compound, symmetry, method, ΔH_f [eV per atom]
NbIrCo2, P4/mmm, LDA, -0.4